Computed values

formula & space group & system & theory & remark & result \\
\hline
unimolecular decomposition of C2F5Cl(g) to CF3CFCl(g) and F(g) & - & parent molecule: chloropentafluoroethane & PBE0-D3(BJ)//ωB97X-D3(BJ) & not checked against measurements & BDE at 0 K 4.78 eV \\
a-SiO2 with a surface OH coverage of 4.1 per nm² & - & tetrakis(ethylmethylamido)hafnium adsorbed on a full inhibitor layer of trimethoxy(propyl)silane (bound by Si(nPr)(OMe)3 + H* → SiC5H13O2* + CH4O; 2.8 per nm²), less one molecule per cell,, 1.45 nm² cell & transition-state theory on ωB97M-V//r²SCAN+rVV10 & not checked against measurements; crowded by its periodic images; one patch of a glass that a learned potential made; the slab has a lower form; with estimated vibrations & activation energy for molecular desorption from the Arrhenius equation at 250 °C 1.24 eV; log10(k_des/s⁻¹) for molecular desorption at 150 °C 5.7; log10(k_des/s⁻¹) for molecular desorption at 250 °C 8.5; log10(k_des/s⁻¹) for molecular desorption at 350 °C 10.4 \\
the reaction Al(acac)* → Al* + acac* on Al-terminated θ-CuAl2(001) & - & acac: acetylacetonate & r²SCAN+rVV10//rev-vdW-DF2 & the same calculation in rev-vdW-DF2 missed its lab check; the surface itself rearranges; DFT didn't follow the whole path & intrinsic activation energy of the surface step, from the adsorbed reactant 0.76 eV \\
β-Si3N4(10-10) with 1.5 HF/nm² adsorbed on the bare surface & - & 1.32 nm² cell & r²SCAN+rVV10 & a rebuilt layer, which a real surface needn't reach & pre-modification mean Bader charge of surface N that becomes bonded to 1 added H -2.28 e; mean net atomic charge (Bader) after modification, surface N with 1 added H neighbors -2.04 e; ⟨d(N–Si)⟩ of the intact back bonds before modification for surface N bonded to 1 of the added H atoms 1.614 Å; average length of the unbroken N–Si back bonds after surface modification, for surface N atoms with 1 added H attached 1.690 Å \\
the reactant complex of the gas-phase oxidative addition Ir(acac)(CO) + SiH2Cl2 → Ir(SiH2Cl)(acac)Cl(CO) & - & singlet; acac: acetylacetonate & r²SCAN-D4//ωB97X-D3(BJ) & not checked against measurements & H(298 K) − ΣH(free reactants, 298 K) -102.6 kJ/mol \\
zinc-blende BP & F-43m & Be-on-B substitution (Be_B), charge -1, no free-carrier scattering, 1e20 defects/cm³ & PBEsol (partly with r²SCAN force constants) + T-matrix and Boltzmann transport & the same calculation in r2SCAN missed its lab check on dopants that give free carriers & κ_ph at T = 200 K 591 W/m-K; κ_ph at T = 400 K 247 W/m-K; κ_ph at T = 600 K 161 W/m-K \\
BaSi2 & P6/mmm & r2SCAN structure & LAK & the lattice has imaginary phonons at 295 K in one or more functionals & ρλ along the a axis at constant λ 9.83 ×10⁻¹⁶ Ω m²; resistivity–mean free path product for transport along c, constant-λ approximation 37.6 ×10⁻¹⁶ Ω m²; ρ·λ (constant-MFP model, with ρ taken as 3/Tr σ) 13.0 ×10⁻¹⁶ Ω m² \\
surface reaction C2H4* + O* ⟶ CH2CH* + OH* on the Ni(111) slab & - & - & harmonic transition-state theory on RPBE//rev-vdW-DF2 & - & log10(k_f/s⁻¹) at 200 °C, per site at unit coverages 0.5; log10(k_f/s⁻¹) at 300 °C, per site at unit coverages 2.7; log10(k_f/s⁻¹) at 400 °C, per site at unit coverages 4.3; log10 k_b (s⁻¹ per site, unit coverages) at 300 °C 5.1 \\